DFT results

At the RPBE ΔSCF on r2SCAN+rVV10 geometries level, a surface Ta atom (bonded to 10 Ta, and to Cl and Ta of the adsorbate; 0.1 Å above the adsorbate-free surface's top heavy atom; one of 2 alike) beside reacted TaCl5 (split into Cl3Ta (on Ta) and 2 × Cl (on Ta)) on bare Ta(110) (coverage 0.81 per nm²) (remark: its lab check passed, but had no case like this; other products may be lower) shows a Ta 4f7/2 binding energy (referenced to the Fermi level, calibrated to one measured line) of 22.03 eV and a ΔBE(Ta 4f7/2) vs. the substrate peak of 0.46 eV.
At the PBEsol ΔSCF on r2SCAN+rVV10 geometries level, a surface Ta atom (bonded to H and 4 N, and to Si of the adsorbate; 0.5 Å below the adsorbate-free surface's top heavy atom; one of 2 alike) beside reacted SiH3 (split into SiH (on N and Ta) and 2 × H (on Ta)) on distorted, bare (100) slab of cubic TaN (adsorbate coverage of 0.65 per nm²) (remark: its lab check passed, but had no case like this; the thin slab distorts; the surface is metastable, as it has a lower form; the slab is probably too thin, so it may be 0.4 eV off; its calibration, in a metal, may not carry over; other products may be lower) shows a Ta 4f7/2 binding energy (referenced to the Fermi level, calibrated to one measured line) of 22.91 eV.
According to r2SCAN ΔSCF on r2SCAN+rVV10 geometries, a Ta atom (bonded to 4 N) of intact adsorbed Ta(NtBu)(NEt2)3 on bare, unpassivated NiSi(010) (space group No. 62, Pnma setting, b shortest) (adsorbate coverage of 0.44 per nm²) (remark: its lab check passed, but had no case like this; the thin slab distorts; the surface is metastable, as it has a lower form; its calibration, in a metal, may not carry over; less sure for a transition metal in a compound) has a Ta 4f7/2 binding energy (referenced to the Fermi level, calibrated to one measured line) of 24.40 eV.
At the r2SCAN ΔSCF on r2SCAN+rVV10 geometries level, a Ta atom (bonded to 5 N, and to O of the surface) of intact adsorbed Ta(NMe2)5 on dried amorphous SiO2, with strained, exposed Si and 1.4 free OH per nm² (coverage 0.69 per nm²) (remark: its lab check passed, but had no case like this; one small patch, and a learned potential made the glass; the surface is metastable, as it has a lower form; its calibration, in a metal, may not carry over; at best metastable, as a reacted form is lower; less sure for a transition metal in a compound) shows a Ta 4f7/2 core-level binding energy (CLBE, from the surface's pre-adsorption vacuum level, aligned to one measured peak) of 31.36 eV.
According to PBEsol ΔSCF on r2SCAN+rVV10 geometries, a Ta atom (in C8H24N4Ta; bonded to 4 N, and to O of the surface) of the adsorbed product of the step O-H* + Ta(NMe2)5 → O-Ta(NMe2)4* + HNMe2 on hydroxylated β-Ga2O3(010), with 5.8 terminal OH and 5.8 bridging OH per nm² (coverage 0.73 per nm²) (remark: its lab check passed, but had no case like this; its calibration, in a metal, may not carry over; the product may have lower forms; less sure for a transition metal in a compound) has a Ta 4f7/2 core-level binding energy (CLBE, from the surface's pre-adsorption vacuum level, aligned to one measured peak) of 28.67 eV.